DFT results

When the etch step (*O)2(*SiCl)SiCl + HCl(g) → (*O)2SiCl2 + *SiHCl (HCl breaking the Si-Si dimer bond; O inserted in two of its back bonds) on Cl-terminated Si(100)-(2×1), one Cl per dimer atom (1.18 nm² supercell) is calculated with r2SCAN+rVV10, the length of the new Si-Cl bond in the product is 2.01 Å and the length of the new Si-H bond in the product is 1.47 Å. When the etch step (*O)2SiF2 + HCl(g) + H2O(g) → (*O)SiClF2 + *OH + H2O(g) (HCl breaking the Si-O back bond, with H2O as the proton's relay; once the site has reacted with 1 HF) on hydroxylated α-cristobalite SiO2(101) with 4.9 single silanols per nm² (1.63 nm² supercell) is calculated with r2SCAN+rVV10, the length of the new Si-Cl bond in the product is 2.02 Å and the length of the new O-H bond in the product is 0.96 Å.